Simulation summary

[r²SCAN] orthorhombic Sc₁₂Co₅Al in Immm: highest magnetic moment on any atom = 1.20 Bohr magnetons, μ_0M_s = 0.00 T, absolute value of the spin polarization at EF = 0.00 %
[r²SCAN+rVV10] orthorhombic Th₃Al₄ in Immm (remark: the magnetic order is undecided): highest magnetic moment on any atom = 0.18 Bohr magnetons, μ_0M_s = 0.07 T, absolute value of the spin polarization at EF = 9 %, energetic preference for ferromagnetism over the lowest-lying alternative ordering = 2 meV per magnetic atom